DFT results

MS-PBEl predicts that NbCd<sub>2</sub> (space group P6/mmm, #191) has an atomic volume of 19 Å3/atom.
HSE12 predicts that BaPt2Zn2 (space group I4/mmm) has an atomic volume of 21 Å3/atom.
PBEsol gives In2Al5As4P3 (space group R3m) (-1% biaxial strain in the (0001) plane) (remark: doubtful) a mean electronic dielectric constant ε<sub>∞</sub> of 9.781 and an orientationally averaged refractive index in the long-wavelength limit of 3.127.
LDA predicts that CdAs<sub>2</sub> (space group I4<sub>1</sub>22, #98) has a lowest Γ-point phonon frequency excluding acoustic modes (imaginary reported as negative) of 48.66 1/cm.
r²SCAN predicts that Hf<sub>2</sub>P<sub>2</sub>Se (space group P-3m1, #164) has a harmonic average of the effective mass of holes over crystal directions of 0.204 m0.
PBEsol gives In<sub>2</sub>Al<sub>3</sub>N<sub>3</sub>P<sub>2</sub> (space group R3m, #160) a c<sub>33</sub> of 253.0 GPa, a c<sub>44</sub> of 34.96 GPa, a Poisson's ratio ν<sub>H</sub> in the Hill approximation of 0.320, a Vickers hardness predicted by an empirical model of 6.648 GPa, a polycrystalline P-wave velocity of 6.190 km s⁻¹ and a transverse sound velocity v<sub>t</sub> of the polycrystalline aggregate of 3.183 km s⁻¹.
SOGGA predicts that Cd<sub>2</sub>OTe (space group Pnma, #62) has an atomic volume of 22 Å3/atom.
HISS predicts that NaMgCuF<sub>6</sub> (space group P312, #149) has a theoretical bandgap of 5.1 eV.
WC gives LuAuSi (space group P63/mmc) (on the lattice of LaAuSi) a theoretical bandgap of 0.0 eV.
BEEF-vdW predicts that Rb2ZnGeSe4 (space group I-42m) has a CBM effective mass of 0.63 m0.
LDA gives ScRh<sub>3</sub>B<sub>2</sub> (space group P6/mmm, #191) an atomic volume of 12 Å3/atom.
r²SCAN predicts that PtPdNi<sub>2</sub>Si<sub>2</sub> (space group P4mm, #99) (-0.8% uniaxial strain along [001]) has a ρ × λ parallel to the c axis of 33.49 10⁻¹⁶ Ω m², a total energy per atom referenced to zero strain of 0.671 meV/atom and a σ<sub>uniaxial</sub> (tensile > 0) of -2.168 GPa.
RPA@PBEsol predicts that MnRu2As (space group Fm-3m) (remark: doubtful: it includes the strain energy of another functional's geometry) has an enthalpy of formation of -0.2 eV atom⁻¹.
r²SCAN gives Sr<sub>2</sub>PbO<sub>4</sub> (space group P2<sub>1</sub>/m, #11) (on the lattice of Sr2GeO4) (remark: without LO-TO splitting) a highest-frequency Γ mode without LO–TO splitting of 745 1/cm.
r²SCAN gives B<sub>3</sub>P<sub>2</sub>Sb (space group P3m1, #156) (+1% biaxial strain in the (0001) plane) a strain component in the direction normal to (0001) of -0.215 %.
PBEsol gives ordered K<sub>2</sub>Te<sub>0.5</sub>Se<sub>0.5</sub> (space group P4/mmm, #123) (remark: doubtful) a harmonic average of the effective mass of holes over crystal directions of 2.342 m0.
PBEsol gives TiTa<sub>2</sub>Sb (space group P4<sub>2</sub>/mmc, #131) (on the lattice of TiV2Sb) a theoretical bandgap of 0.0 eV.
PBEsol gives Co2ZnSn (space group Fm-3m) (+0.8% biaxial strain in the (110) plane) an atomic volume of 13 Å3/atom.
PBEsol gives SrAg<sub>2</sub>PbS<sub>4</sub> (space group I-42m, #121) (+1.5% uniaxial strain along [100], other dimensions held) (remark: without LO-TO splitting) a highest-frequency Γ mode without LO–TO splitting of 302 1/cm.
vdW-DF2 gives Sc<sub>2</sub>S (space group P4/nmm, #129) a mean density of states in a window of roughly ±0.2 eV centred on E<sub>F</sub> of 0.858 states/eV per atom.
PET-OMAD-S (machine-learned potential) gives Cs<sub>4</sub>Cu<sub>4</sub>Te<sub>3</sub>Se (space group Cm, #8) (-4.5% uniaxial strain along [100]) a total energy per atom referenced to zero strain of 3.831 meV/atom and a σ<sub>uniaxial</sub> (tensile > 0) of -0.677 GPa.
PBEsol gives BaRh2Sn (space group R-3m) an electron-phonon resistivity at 300 K of 33 μΩ·cm.
r2SCAN+D3(BJ) predicts that Al<sub>3</sub>Si (space group Pm-3m, #221) has an enthalpy of formation of 0.1 eV atom⁻¹.
PBEsol gives ordered Hf<sub>0.5</sub>Zr<sub>0.5</sub>Cu (space group P4mm, #99) an electron-phonon resistivity at 300 K of 17 μΩ·cm.